Calculated properties

intermetallic Ta2NiPdAl2 (space group C2/m) by EAM (force field) (remark: doubtful: it relaxed to a cell whose proportions differ from the given one's by over 8%) → lowest optical phonon at the zone centre (negative if imaginary) -57.49 cm⁻¹